Calculated properties

formula; space group; functional; remark; ΔE_mix vs. Pmm2 BaPbZr2O6 and Pmm2 BaSnZr2O6 [meV per atom]
Ba2SnPbZr4O12; Amm2; r²SCAN; doubtful: the cell and its end members may not have kept one structure; -3.343